## RbZnBi [P-6m2]
DFT (PBEsol) results
computed energy band gap: 0.00 eV

## L21 MnCo₂Sn, -3% (001) biaxial strain
HSE06 hybrid DFT results
computed energy band gap: 0.00 eV

## TaCu₃ [P4/mmm]
BEEF-vdW results
computed energy band gap: 0.00 eV

## ScPdAu₄ [C2/m]
DFT (PBEsol) results
computed energy band gap: 0.00 eV

## YScIn₂N₄ [I-4m2]
WC results
computed energy band gap: 1.12 eV

## CdHgMg₄S₆ [P3m1]
mBJ results
computed energy band gap: 2.13 eV

## ordered In₀.₅Ga₀.₅Se [P2₁/m]
HISS results
computed energy band gap: 1.22 eV

## CdTl₄Sb₄Te [R3m]
HSE06 hybrid DFT results
computed energy band gap: 0.00 eV